crystal; symmetry; system; functional; remark; diffusion activation energy at constant vacancy concentration [eV]
orthorhombic TiSi2; Cmcm; vanadium diffusion via vacancies, on Ti's site, paired with a vacancy of Ti, axes a < c < b; RPBE on r2SCAN geometries; "the same calculation in r2SCAN missed its lab check; an upper bound"; 4.41
cubic RuTi; Pm-3m; manganese diffusion via vacancies, on Ti's site, paired with a vacancy of Ti; optB86b-vdW on r2SCAN geometries; "the same calculation in r2SCAN missed its lab check; may not be converged with the cell's size; an upper bound; a lower path may be missing"; 2.81
hexagonal Ti2AlC; P6_3/mmc; rhodium diffusion via vacancies, on Al's site, paired with a vacancy of Al; r2SCAN meta-GGA; this method missed its lab check; 0.65
tetragonal Ti2CN; I4_1/amd; migration of the Pd_Ti–V_Ti pair, an ordered alloy; RPBE on r2SCAN geometries; the same calculation in r2SCAN missed its lab check; 3.23
hexagonal HfB2; P6/mmm; scandium diffusion via vacancies, on Hf's site, paired with a vacancy of Hf; r2SCAN meta-GGA; "this method missed its lab check; may not be converged with the cell's size"; 6.69
cubic RhAl; Pm-3m; tantalum diffusion via vacancies, on Al's site, paired with a vacancy of Al; RPBE on r2SCAN geometries; "the same calculation in r2SCAN missed its lab check; may not be converged with the cell's size"; 2.93
trigonal W2C; P-31m; rhodium diffusion via vacancies, on W's site, paired with a vacancy of W; r2SCAN meta-GGA; this method missed its lab check; 2.66
cubic RuSi; Pm-3m; rhodium diffusion via vacancies, on Si's site, paired with a vacancy of Si; PBEsol on r2SCAN geometries; "the same calculation in r2SCAN missed its lab check; an upper bound"; 2.12
cubic PtAl2; Fm-3m; germanium diffusion via vacancies, on Al's site, paired with a vacancy of Al; optB86b-vdW on r2SCAN geometries; the same calculation in r2SCAN missed its lab check; 0.95
orthorhombic TiSi; Pnma; hafnium diffusion via vacancies, on Ti's site, paired with a vacancy of Ti, axes b < c < a; RPBE on r2SCAN geometries; the same calculation in r2SCAN missed its lab check; 3.21
hexagonal NbN; P-6m2; tin diffusion via vacancies, on N's site, paired with a vacancy of N; r2SCAN meta-GGA; "this method missed its lab check; an upper bound"; 3.56
HfN; Fm-3m; K migration by the vacancy mechanism, on Hf's site, paired with a vacancy of Hf; RPBE on r2SCAN geometries; the same calculation in r2SCAN missed its lab check; 4.17
hexagonal MoC; P-6m2; hafnium diffusion via vacancies, on Mo's site, paired with a vacancy of Mo; r2SCAN meta-GGA; this method missed its lab check; 2.55
IrAl; Pm-3m; Rh migration by the vacancy mechanism, on Ir's site, paired with a vacancy of Ir; r2SCAN meta-GGA; "this method missed its lab check; the ideal crystal is unstable in this method; an upper bound"; 5.11
hexagonal NbSi2; P6_222; nickel diffusion via vacancies, on Si's site, paired with a vacancy of Si; r2SCAN meta-GGA; this method missed its lab check; 0.73
orthorhombic Mo2C; Pbcn; gallium diffusion via vacancies, on Mo's site, paired with a vacancy of Mo, axes a < c < b; PBEsol on r2SCAN geometries; the same calculation in r2SCAN missed its lab check; 2.55
HfC; Fm-3m; Ge migration by the vacancy mechanism, on Hf's site, paired with a vacancy of Hf; optB86b-vdW on r2SCAN geometries; the same calculation in r2SCAN missed its lab check; 3.00
hexagonal MoP; P-6m2; osmium diffusion via vacancies, on Mo's site, paired with a vacancy of Mo; r2SCAN meta-GGA; "this method missed its lab check; a structure wasn't relaxed in its final electronic state"; 3.72
hexagonal WC; P-6m2; germanium diffusion via vacancies, on W's site, paired with a vacancy of W; optB86b-vdW on r2SCAN geometries; the same calculation in r2SCAN missed its lab check; 2.74
trigonal Ta2N; P-31m; sodium diffusion via vacancies, on Ta's site, paired with a vacancy of Ta; r2SCAN meta-GGA; this method missed its lab check; 3.79
cubic NbC; Fm-3m; tantalum diffusion via vacancies, on Nb's site, paired with a vacancy of Nb; r2SCAN meta-GGA; this method missed its lab check; 5.12
tetragonal WSi2; I4/mmm; zirconium diffusion via vacancies, on W's site, paired with a vacancy of W; optB86b-vdW on r2SCAN geometries; "the same calculation in r2SCAN missed its lab check; may not be converged with the cell's size; an upper bound"; 6.45
Al3Sc; Pm-3m; Ca migration by the vacancy mechanism, on Al's site, paired with a vacancy of Al; RPBE on r2SCAN geometries; the same calculation in r2SCAN missed its lab check; 0.86
TaN; P-6m2; Sb migration by the vacancy mechanism, on N's site, paired with a vacancy of N; RPBE on r2SCAN geometries; "the same calculation in r2SCAN missed its lab check; a structure wasn't relaxed in its final electronic state"; 3.79